With TASK, we obtain for interstitial O near the a-Al2O3/a-InGa3Zn2O8 interface (1.2 Å into the amorphous Al2O3 from interface 2, bonded to 1 Ga + 1 O + 1 Zn at charge +2, bonded to 2 Al + 1 Zn at charge -2) (remark: one site in one model; one charge is only metastable; the glass itself may hold the carrier; not converged with the cell's size; its depth differs with its charge; the same calculation in HSE06 missed its lab check) a (+1/0) charge transition level above the VBM of amorphous InGa3Zn2O8 of -0.29 eV. With HISS, we obtain for V_O–N complex near the a-HfO2/a-InGa3Zn2O8 interface (0.7 Å from interface 1 on the amorphous InGa3Zn2O8 side) (remark: one site in one model; a metastable level in HSE06; the glass itself may hold the carrier; includes a wider rearrangement of the stack; the same calculation in HSE06 missed its lab check) a (+1/0) charge transition level above the VBM of amorphous InGa3Zn2O8 of 3.46 eV.